r2SCAN+rVV10 predicts that the 180° domain wall on (10-10) in wurtzite AlN (the zigzag inversion boundary IDB*) (remark: this method missed its lab check) has an expansion normal to the domain wall of 3 pm.